Compound	Space group	System	Method	Ionization energy [eV]	experiment
alpha-SnS	Pnma	(010) surface, 4.0 Å film	PBEsol	5.18	SnS (Pnma): ionisation energy 4.71 eV (single crystal, 300 K, XPS)
As2Se3	C2/m	sheet, 4 layers	LDA	5.13	-
BaBiO2Br	I4mm	(100) face, 4.1-Å-thick slab	PBE+D3(BJ)	5.35	-
Si3GeSn2	Imm2	(010) face, H-terminated 8.3 Å slab	PW91	4.36	-